{"compound": "tetragonal WSi2", "space_group": "I4/mmm, no. 139", "method": "r²SCAN", "magnetic moment [μB per atom]": 0.0}
{"compound": "Sn2BF7", "space_group": "C2/m, no. 12", "system": "NM calculation", "method": "r²SCAN+rVV10", "calculated smallest direct gap [eV]": 4.62}
{"compound": "BiNaTeS", "space_group": "P4/nmm, no. 129", "method": "r²SCAN+rVV10", "incompressibility [GPa]": 36}
{"compound": "Bi6RhThO32N8", "space_group": "Cm, no. 8", "system": "(010) facet", "method": "r²SCAN+rVV10", "remark": "perhaps lowered by a distortion", "E_surf [J m⁻²]": 0.6}
{"compound": "ordered Mg0.8Zn0.2O", "space_group": "C2/c, no. 15", "method": "r²SCAN+rVV10", "density ρ [g/cm^3]": 4.33, "E_compound − E_competing phases [meV/atom]": 13, "E_coh [eV/atom]": 5.06}
{"compound": "Ga6Sr4O13", "space_group": "I-43m, no. 217", "method": "r²SCAN", "energy gain upon hole self-trapping [eV]": 0.93, "energy of the self-trapped hole level above the valence band maximum [eV]": 1.92}
{"compound": "GeSi4C5", "space_group": "I-4", "method": "r²SCAN", "magnetic moment [μB per atom]": 0.0}
{"compound": "LiCsB2C14", "space_group": "P2/m, no. 10", "method": "r²SCAN", "magnetic moment [μB per atom]": 0.0}